- OH-terminated α-cristobalite SiO2(101) bearing 4.9 single Si–OH groups per square nanometer, O atom (in C13H17HfO4; bonded to 2 O) of the adsorbed product of the step O-Hf(MeCp)2(OMe)* + O3 → O-Hf(MeCp)(OMe)(MeCpO3)* (earlier: Hf(MeCp)2Me(OMe) binds at O-H and loses Me as CH4), surface concentration Γ = 0.61 nm⁻²: r2SCAN on r2SCAN+rVV10 geometries (remark: the product may have lower forms) Bader charge of O (ground state) -0.07 e
- m-hafnia, magnesium–silicon defect pair (MgHf–SiHf), charge -2, atom: O with 1 Si at 1.64 Å, 1 Hf at 2.06 Å and 1 Mg at 2.08 Å, 1.6 Å from the defect: DFT-r2SCAN Bader charge of O (ground state) -1.51 e, change in the Bader charge of O (from the perfect crystal) -0.22 e
- bare, unpassivated (0001) surface of the α polymorph of Al2O3, O atom (in C2H3O2; bonded to C; accepting an H bond from O) of reacted acetic acid (split into C2H3O2 (on Al) and H (on O)), surface concentration Γ = 0.73 nm⁻²: r2SCAN on r2SCAN+rVV10 geometries (remark: other products may be lower) Bader charge of O (ground state) -1.23 e, Bader charge of O (with the core hole, counting its charge) -0.70 e, adsorbate's gain of Bader electrons with the core hole (which overstates the charge transfer) 0.13
- ZnO (zinc(II) oxide), tin–hydrogen defect pair (Sn_Zn–H_i), in the q = +1 charge state: DFT-r2SCAN Bader charge of O (one atom 0.9 Å from the defect's centre) -1.27 e, Bader charge of Zn (mean over 2 atoms 2.1 Å from the defect's centre) 1.26 e, Bader charge of Zn (one atom 2.2 Å from the defect's centre) 1.27 e, Bader charge of O (mean over 3 atoms 3.3 Å from the defect's centre) -1.28 e, Bader charge of Zn (one atom 3.3 Å from the defect's centre) 1.27 e, Bader charge of O (mean over 3 atoms 3.4 Å from the defect's centre) -1.28 e
- amorphous InGaZnO4 with 6.9 OH per nm², surface O atom (bonded to 2 Zn, and to Si of the adsorbate; 1.1 Å below the adsorbate-free surface's top heavy atom) beside intact adsorbed SiHCl3, coverage 0.86 per nm²: r2SCAN on r2SCAN+rVV10 geometries (remark: one small patch, and a learned potential made the glass; the surface is metastable, as it has a lower form; at best metastable, as a reacted form is lower; a bond of the surface opens) Bader charge of O (ground state) -1.46 e, Bader charge of O (with the core hole, counting its charge) -0.88 e
- monoclinic zirconium dioxide, oxygen vacancy (VO), charge +2, on the O site with 3 Zr at 2.05 to 2.16 Å, atom: O with 4 Zr at 2.10 to 2.39 Å, 2.2 Å from the defect: DFT-r2SCAN Bader charge of O (ground state) -1.38 e, change in the Bader charge of O (from the perfect crystal) -0.02 e
- Si2N2O in Cmc21, N on O's site, charge -1, atom: O with 2 Si at 1.63 Å, 3.4 Å from the defect: DFT-r2SCAN Bader charge of O (ground state) -1.64 e, change in the Bader charge of O (from the perfect crystal) 0.00 e
- bixbyite In2O3 in Ia-3, W on In's site next to interstitial O, charge +1, on the In site with 6 O at 2.13 to 2.23 Å: DFT-r2SCAN Bader charge of O (one atom 3.2 Å from the defect's centre) -1.25 e, Bader charge of In (mean over 2 atoms 3.2 Å from the defect's centre) 1.94 e, Bader charge of O (one atom 3.3 Å from the defect's centre) -1.27 e, Bader charge of O (mean over 3 atoms 3.4 Å from the defect's centre) -1.27 e, Bader charge of O (one atom 3.6 Å from the defect's centre) -1.28 e, Bader charge of In (one atom 3.8 Å from the defect's centre) 1.93 e